Simulation summary

amorphous InGaZnO4 of low density (5.24 g/cm³), Zn atom (bonded to 3 O; to 4 O without the defect; 1.85 Å from the defect) at an O vacancy (charge 0; the missing O was bonded to 2 In and 2 Zn; nearest metals In at 1.7 Å, Zn at 1.9 Å, In at 2.1 Å, Zn at 2.1 Å and Ga at 3.4 Å) by r2SCAN (remark: such values missed their lab check; a learned potential made the glass) => ⁶⁷Zn quadrupolar coupling constant C_Q 25.4 MHz, η (EFG) 0.64